When V_La⁰ in double perovskite lanthanum magnesium titanate (La-rich) is calculated with r2SCAN, the formation energy E_f is 13.14 eV.
We ran r2SCAN on V_O⁰ in Ti₇Al₂O₁₅ (C2/m) (O-rich) and found that its formation energy E_f is 5.88 eV.
When V_O⁰ in Nb₈Sr₅O₂₄ (Pm3̄m) (O-rich) is calculated with r2SCAN, the formation energy E_f is 5.76 eV.
When a neutral O vacancy in Mn2ScO5 (Cmcm) (O-rich) is calculated with r2SCAN, the formation energy E_f is 2.91 eV.
When V_N⁰ in TaSc₃N₄ (Pm3̄m) (N-rich) is calculated with r2SCAN, the formation energy E_f is 3.93 eV.
When V_Ga⁰ in GaNdSb₂ (I4̄2d) (Ga-rich) is calculated with r2SCAN, the formation energy E_f is 1.01 eV.
When V_O⁰ in Re₂Fe₂Ca₃O₁₂ (P1) (O-rich) is calculated with r2SCAN, the formation energy E_f is 3.56 eV.
We ran r2SCAN on a neutral Pt vacancy in Ca2Pt2Si (Fdd2) (Pt-rich) and found that its formation energy E_f is 2.61 eV.
We ran r2SCAN on a neutral N vacancy in Ta4Ga2N (Pbam) (N-rich) and found that its formation energy E_f is 3.79 eV.
When V_C⁰ in NbHf₂C₃ (P3̄m1) (C-rich) is calculated with r2SCAN, the formation energy E_f is -0.04 eV.
We ran r2SCAN on V_O⁰ in Ti₇Ga₂O₆ (C2/m) (O-rich) and found that its formation energy E_f is 5.68 eV.
When a neutral N vacancy in Th2Fe2Ge2N (C2/m) (N-rich) is calculated with r2SCAN, the formation energy E_f is 3.13 eV.
When V_In⁰ in InIrMg (Pmmm) (In-rich) is calculated with r2SCAN, the formation energy E_f is 2.47 eV.
When V_Se⁰ in Ga₂Zn₃Se₆ (R3) (Se-rich) is calculated with r2SCAN, the formation energy E_f is 2.63 eV.
When V_O⁰ in β-zirconium oxide phosphate (O-rich) is calculated with r2SCAN, the formation energy E_f is 4.77 eV.
We ran r2SCAN on V_S⁰ in ZnCu₂GeTe₂S₂ (P1) (S-rich) and found that its formation energy E_f is 2.33 eV.